Simulation summary

Q: What does GGA-PBEsol give for ScZnCoGa (F-43m, cubic)?
A: The electronic DOS in a window of about ±0.2 eV centered on the Fermi energy is 0.710 states/eV per atom, the avg. Fermi velocity vF is 3.505 10⁵ m/s, the shear modulus (VRH average) is 35.94 GPa, the aggregate Young's modulus Y (VRH) is 98.49 GPa, the elastic modulus C11 is 149.4 GPa and the elastic modulus C12 is 115.2 GPa.

Q: What does HSE give for Ti2Ta (Cmcm, orthorhombic) (at the lattice parameters of Ti2V) (remark: doubtful: the k-mesh, or the interpolation on it, may be too coarse)?
A: The electronic DOS in a window of about ±0.2 eV centered on the Fermi energy is 0.704 states/eV per atom.

Q: What does MGGAC give for ScCoZn (Imma)?
A: The electronic DOS in a window of about ±0.2 eV centered on the Fermi energy is 0.592 states/eV per atom.

Task: estimate the r²SCAN result for Mn2W (C2/m, monoclinic) (remark: doubtful).
Answer: electronic DOS in a window of about ±0.2 eV centered on the Fermi energy 0.703 states/eV per atom, DOS spin polarization near EF 52.63 % and maximum local spin moment 3.375 μB